First-principles data

HgS (mercuric sulfide) (space group #214) by r²SCAN+rVV10 => density ρ 7.02 g/cc, decomposition energy (negative if stable) 148 meV atom⁻¹, crystal binding energy relative to isolated atoms 2.00 eV atom⁻¹ [expt.: HgS (phase not stated): cohesive energy 398.3 kJ/mol (enthalpy of atomisation at 298.15 K); HgS (red, hexagonal, P3121): density 8.17 g/cm³ (298 K)]
β-Mo<sub>2</sub>NdRbO<sub>8</sub> by r²SCAN+rVV10 => density ρ 4.63 g/cc, decomposition energy (negative if stable) 10 meV atom⁻¹
Ir<sub>2</sub>Nb (space group #139), ISPIN = 1 by r²SCAN => density ρ 17.27 g/cc, crystal binding energy relative to isolated atoms 7.26 eV atom⁻¹, density of states at the Fermi level 1.055 per eV per atom
CuAu-ordered Ga<sub>2</sub>SbAs by r²SCAN+rVV10 => density ρ 5.49 g/cc, decomposition energy (negative if stable) 35 meV atom⁻¹, crystal binding energy relative to isolated atoms 3.27 eV atom⁻¹
AlInSe<sub>2</sub> (space group #15) by r²SCAN+rVV10 => density ρ 4.75 g/cc, decomposition energy (negative if stable) 42 meV atom⁻¹, crystal binding energy relative to isolated atoms 3.74 eV atom⁻¹
BaBi<sub>4</sub>Ti<sub>4</sub>O<sub>15</sub> (barium bismuth titanate) (space group #8) by r²SCAN => density ρ 7.35 g/cc, decomposition energy (negative if stable) 6 meV atom⁻¹, crystal binding energy relative to isolated atoms 5.54 eV atom⁻¹ [expt.: BaBi4Ti4O15 (bismuth layer structure): density 7.473 g/cm³ (theoretical (X-ray) density)]
TiMnCu<sub>6</sub>Sb<sub>6</sub>F<sub>42</sub> (space group #148) by r²SCAN => density ρ 4.08 g/cc, decomposition energy (negative if stable) 59 meV atom⁻¹, crystal binding energy relative to isolated atoms 3.84 eV atom⁻¹
Bi<sub>3</sub>RuLa<sub>6</sub>Se<sub>2</sub> (space group #12) by r²SCAN+rVV10 => density ρ 7.45 g/cc, decomposition energy (negative if stable) 73 meV atom⁻¹, crystal binding energy relative to isolated atoms 5.14 eV atom⁻¹, density of states at the Fermi level 0.45 per eV per atom
Ru<sub>3</sub>Sr<sub>5</sub>H<sub>16</sub> (space group #44) by r²SCAN => density ρ 4.29 g/cc, decomposition energy (negative if stable) 53 meV atom⁻¹, crystal binding energy relative to isolated atoms 3.32 eV atom⁻¹
YIrAl (space group Pnma) by revTPSS => density ρ 9.05 g/cc, density of states at the Fermi level 0.58 per eV per atom
Cu2Ni3Mo2O10 (space group R-3m) by r²SCAN+U => density ρ 4.32 g/cc, decomposition energy (negative if stable) 71 meV atom⁻¹
TiO<sub>2</sub> (titania) (space group #162) by r²SCAN => density ρ 4.30 g/cc, decomposition energy (negative if stable) 65 meV atom⁻¹, crystal binding energy relative to isolated atoms 6.72 eV atom⁻¹ [expt.: TiO2 (phase not stated): cohesive energy 6.45 eV per atom (heats of formation); TiO2 (α): density 4.14 g/cm³]
W<sub>10</sub>Ta<sub>5</sub>Rb<sub>4</sub>N<sub>20</sub> (space group #25) by r²SCAN+rVV10 => density ρ 12.03 g/cc, decomposition energy (negative if stable) 30 meV atom⁻¹, crystal binding energy relative to isolated atoms 6.58 eV atom⁻¹, density of states at the Fermi level 0.11 per eV per atom
SnAlTaTi<sub>5</sub>O (space group #31) by r²SCAN => density ρ 6.83 g/cc, crystal binding energy relative to isolated atoms 5.42 eV atom⁻¹, density of states at the Fermi level 0.81 per eV per atom
Nb8Rh8GaGe7 (space group F-43m) by r²SCAN => density ρ 8.48 g/cc, decomposition energy (negative if stable) 39 meV atom⁻¹, crystal binding energy relative to isolated atoms 5.82 eV atom⁻¹, density of states at the Fermi level 0.41 per eV per atom
K<sub>2</sub>Mo<sub>2</sub>O<sub>7</sub> (dipotassium dimolybdate) (space group #2) by PBEsol => density ρ 3.64 g/cc, decomposition energy (negative if stable) -15 meV atom⁻¹
MgLi<sub>2</sub>SiTe<sub>4</sub> (space group #82) by r²SCAN => density ρ 3.88 g/cc, decomposition energy (negative if stable) 4 meV atom⁻¹, crystal binding energy relative to isolated atoms 3.08 eV atom⁻¹
Nb<sub>20</sub>GdLaLi<sub>2</sub>O<sub>32</sub> (space group #1) by r²SCAN => density ρ 6.11 g/cc, decomposition energy (negative if stable) 92 meV atom⁻¹, crystal binding energy relative to isolated atoms 6.70 eV atom⁻¹
Au<sub>2</sub>Os<sub>2</sub>Hf<sub>3</sub> (space group #123) by r²SCAN => density ρ 17.72 g/cc, decomposition energy (negative if stable) 59 meV atom⁻¹, crystal binding energy relative to isolated atoms 6.68 eV atom⁻¹, density of states at the Fermi level 0.29 per eV per atom
cubic perovskite ZnAgF<sub>3</sub> by r²SCAN => density ρ 6.04 g/cc, decomposition energy (negative if stable) 33 meV atom⁻¹, crystal binding energy relative to isolated atoms 3.39 eV atom⁻¹
Pb<sub>18</sub>InTi<sub>8</sub>Zr<sub>24</sub>C<sub>16</sub>As (space group #156) by r²SCAN => density ρ 8.70 g/cc, decomposition energy (negative if stable) 66 meV atom⁻¹, crystal binding energy relative to isolated atoms 5.86 eV atom⁻¹, density of states at the Fermi level 0.46 per eV per atom
NiCu<sub>8</sub>Ca<sub>7</sub>O<sub>16</sub> (space group #42) by HSE06 => density ρ 4.79 g/cc, decomposition energy (negative if stable) 53 meV atom⁻¹
In<sub>2</sub>Zn<sub>4</sub>O<sub>7</sub> (space group #194) by r²SCAN => density ρ 6.11 g/cc, decomposition energy (negative if stable) 79 meV atom⁻¹, crystal binding energy relative to isolated atoms 3.99 eV atom⁻¹
Rh<sub>6</sub>AlAg<sub>24</sub>GdF<sub>48</sub> (space group #1) by r²SCAN => density ρ 6.43 g/cc, decomposition energy (negative if stable) 10 meV atom⁻¹, crystal binding energy relative to isolated atoms 3.57 eV atom⁻¹